First-principles data

| compound | system | functional | remark | energy change on moving the solute from a substitutional site in bulk Ru to the segregation site [eV] |
|---|---|---|---|---|
| Pd solute at the (11-22)[1-100] symmetrical tilt grain boundary in hcp Ru | substituting for Ru 2.3 Å from the boundary plane, one solute atom per 0.95 nm² | r²SCAN | this method missed its lab check | -0.05 |